First-principles data

Compound & Space group & Theory & Width of the fully spin-polarized energy window below the VBM [eV] & E$_{CBM}$(opposite spin) − E$_{CBM}$ [eV] \\
\hline
FeSe$_2$O$_6$ & No. 14 & r²SCAN+U & 0.47 & 1.53 \\
NbInCsCl$_6$ & No. 15 & r²SCAN+rVV10 & 1.27 & 0.47 \\
Cr$_4$GaAgSe$_8$ & No. 216 & r²SCAN & 0.01 & 0.70 \\
NiK$_4$F$_6$ & No. 167 & r²SCAN+U & 0.00 & 0.22 \\